At the r2SCAN level, PbVF6 (No. 2) shows a density of 5.13 g cm⁻³, a formation energy ΔE_cp relative to the most competing phases of 2 meV atom⁻¹ and an atomisation energy per atom of 4.53 eV atom⁻¹. According to the Bethe-Salpeter equation (on r²SCAN's bands), calcite-type scandium borate (gap: G0W0) has a lowest singlet exciton binding energy from the Bethe–Salpeter equation of 1.054 eV, a splitting between the lowest singlet and the lowest bright exciton of 0.000 meV, a splitting between the lowest singlet and the first non-dark singlet of 0.000 meV, a first bright exciton's total oscillator strength of 0.62 per nm³, a polarization-maximized oscillator strength of the lowest bright excitonic transition of 1.9 per nm³ and an energy of the lowest singlet exciton relative to the lowest triplet of 57.4 meV. According to r²SCAN+rVV10, Gd3NCl6 (No. 2) has an enthalpy of formation of -2.57 eV atom⁻¹. According to r2SCAN, AlTeI (No. 58) has a V/N of 39.5 A^3/atom. At the r²SCAN+rVV10 level, Tm2NiSn6 (No. 65) (remark: 4f moments left out) shows a net spin moment of 0.00 Bohr magnetons per atom. At the HSE06 level, BaLa8CoSi6O26 (No. 143) shows a calculated direct band gap of 5.12 eV. According to r2SCAN, the (11-20) surface of Zn4Se3S (R3m) has a surface energy γ of 0.43 J/m². According to r²SCAN+U, lithium vanadyl silicate (No. 129) has a net spin moment of 0.00 Bohr magnetons per atom. At the r2SCAN level, the zinc-blende boron phosphide (1 0 0) surface (remark: may be polar) shows a surface energy γ of 2.43 J/m². According to r2SCAN, ordered inverse spinel magnesium orthotitanate has a G of 79 GPa and a modulus of elasticity of 203 GPa. At the r2SCAN level, MnOs3 (P63/mmc) shows an enthalpy of formation of 0.04 eV atom⁻¹. At the r2SCAN level, CrB-type YGe (No. 63) shows a direction-averaged CLTE at 300 K (full QHA with r2SCAN) of 12.6 ×10⁻⁶ K⁻¹, a fraction of the positive contribution to thermal expansion canceled by modes with negative Grüneisen parameters at 300 K (r2SCAN) of 0.00 %, a lowest linear thermal expansion coefficient in any direction at 300 K (r2SCAN) of 3.2 ×10⁻⁶ K⁻¹ and a largest principal value of the r²SCAN thermal expansion tensor at 300 K of 18.9 ×10⁻⁶ K⁻¹.